Simulation summary

Q: What does rev-vdW-DF2 give for Co(CO)3(NO) adsorbed on Co(0001) (remark: a ligand is bound by another atom than usual; some starts fell apart, so it may be short-lived)?
A: The shortest bond from adsorbate Co to surface Co is 2.43 Å, the minimum bond length from adsorbed-species carbon to surface cobalt is 1.95 Å, the minimum bond length from adsorbed-species oxygen to surface cobalt is 2.08 Å, the minimum bond length from adsorbed-species nitrogen to surface cobalt is 1.83 Å, the largest Co-C bond length inside the adsorbate is 1.89 Å and the largest C-O bond length inside the adsorbate is 1.24 Å.